Calculated properties

Task: estimate the HSE06 result for an Ag substitutional on Al (Ag_Al) in wurtzite aluminium nitride in P6_3mc (charge +1, spin 3/2, about C3v symmetry, nucleus: N with 4 Al at 1.88 to 1.89 Å, 4.78 Å from the atom with the most spin, mean of 3 alike).
Answer: isotropic ¹⁴N hyperfine coupling a 0.73 MHz, axial ¹⁴N hyperfine coupling b (A∥ = a + 2b) 0.51 MHz, quadrupole coupling eQVzz/h of ¹⁴N -0.05 MHz, net spin on the atom (in its Voronoi cell) 0.025 electrons, net s spin on the atom (in its PAW sphere) 0.001 electrons and net p spin on the atom (in its PAW sphere) 0.018 electrons

Task: estimate the HSE06 result for a Si substitutional on B (Si_B) in c-boron nitride (charge 0, spin 1/2, about C3v symmetry, nucleus: N with 3 B at 1.58 Å and 1 Si at 1.69 Å, 1.69 Å from the atom with the most spin) (remark: this charge is never the stable one; the cell is far too small for this state).
Answer: isotropic ¹⁴N hyperfine coupling a 25.0 MHz, axial ¹⁴N hyperfine coupling b (A∥ = a + 2b) 0.06 MHz, quadrupole coupling eQVzz/h of ¹⁴N -0.65 MHz, field-gradient asymmetry η 0.00, net spin on the atom (in its Voronoi cell) 0.008 electrons and net s spin on the atom (in its PAW sphere) 0.007 electrons

Q: What does HSE06 give for the Sc–N complex (Sc_Ga–N_i) in hexagonal gallium(III) nitride (charge 0, spin 1/2, about C1 symmetry, nucleus: N with 1 N at 1.34 Å, 2 Ga at 1.92 to 1.95 Å and 1 Sc at 2.16 Å, part of the defect, 1.34 Å from the atom with the most spin)?
A: The isotropic ¹⁴N hyperfine coupling a is 4.91 MHz, the axial ¹⁴N hyperfine coupling b (A∥ = a + 2b) is 12.6 MHz, the quadrupole coupling eQVzz/h of ¹⁴N is -3.81 MHz, the field-gradient asymmetry η is 0.45, the net spin on the atom (in its Voronoi cell) is 0.219 electrons and the net s spin on the atom (in its PAW sphere) is 0.004 electrons.

Task: estimate the r2SCAN on HSE06 geometries result for the Al–O complex (Al_Si–O_N) in sinoite (disilicon dinitride oxide) (charge +1, spin 1/2, about C1 symmetry, nucleus: N with 2 Si at 1.76 to 1.78 Å and 1 Al at 1.90 Å, with the most spin) (remark: in a test radical the isotropic part was over 25% off the all-electron value).
Answer: isotropic ¹⁴N hyperfine coupling a 35.5 MHz and axial ¹⁴N hyperfine coupling b (A∥ = a + 2b) 29.0 MHz